With PET-OMat-S (machine-learned potential), we obtain for Ag3 Cu3 Sn2 [Amm2] (+1.6% equibiaxial strain in (001)) an energy relative to the unstrained cell of 1.738 meV/atom and a mean in-plane stress, positive in tension of 0.730 GPa.

Calculations on Ba2 Nb1 O6 Zr1 [P4/mmm] (+2.25% shear deformation between [110] and [001]) with PET-MAD-S 1.6 (machine-learned potential) yield an energy relative to the unstrained cell of 2.016 meV/atom and a shear stress of 1.984 GPa.

With MACE-MPA-0 (machine-learned potential), we obtain for ordered Sn0.375Si0.625 [P-43m] (uniaxially strained by -2.4% along [111]) an energy relative to the unstrained cell of 3.989 meV/atom and a uniaxial stress, positive in tension of -2.076 GPa.

Calculations on Co4 Ni1 Pd3 [Amm2] (-1% equibiaxial strain in (001)) with EAM (force field) yield an energy relative to the unstrained cell of 1.865 meV/atom and a mean in-plane stress, positive in tension of -2.345 GPa.

With SevenNet-l3i5 (machine-learned potential), we obtain for P1 V1 Zr1 [Pnma] (-0.5% equibiaxial strain in (100)) an energy relative to the unstrained cell of 0.627 meV/atom and a mean in-plane stress, positive in tension of -1.317 GPa.

Calculations on Ca1 Mo6 S8 [R-3] (uniaxially strained by +1.6% along [0001]) with PET-OMat-S (machine-learned potential) yield an energy relative to the unstrained cell of 2.178 meV/atom and a uniaxial stress, positive in tension of 2.265 GPa.

With PET-OMat-S (machine-learned potential), we obtain for hcp Os (+2.25% equibiaxial strain in (0001)) an energy relative to the unstrained cell of 31.94 meV/atom and a mean in-plane stress, positive in tension of 15.08 GPa.

With DFT-PBEsol, we obtain for Ge2SiN4 [I-42d] (-3.6% biaxial strain in the (001) plane, other dimensions held) an energy relative to the unstrained cell of 44.01 meV/atom and a mean in-plane stress, positive in tension of -17.96 GPa.

With DFT-PBE, we obtain for Al1 Cs1 O2 [Fd-3m] (+1% equibiaxial strain in (001)) an energy relative to the unstrained cell of 0.682 meV/atom and a mean in-plane stress, positive in tension of 0.942 GPa.

With DFT-r2SCAN, we obtain for a two-dimensional (2D) nanosheet of ordered Hf0.4Zr0.6S2 (strained +1.2% along both in-plane axes) an energy relative to the unstrained cell of 3.640 meV/atom and a mean in-plane stress, positive in tension of 1.177 N/m.

Calculations on ordered Hf0.5Zr0.5Se2 [P-3m1] (-1% equibiaxial strain in (0001)) with PBE+D3(BJ) yield an energy relative to the unstrained cell of 2.447 meV/atom and a mean in-plane stress, positive in tension of -1.451 GPa.

With MACE-MPA-0 (machine-learned potential), we obtain for Ba1 O6 Sr1 Ti2 [Pm] (+2.4% equibiaxial strain in (100)) an energy relative to the unstrained cell of 6.948 meV/atom and a mean in-plane stress, positive in tension of 3.338 GPa.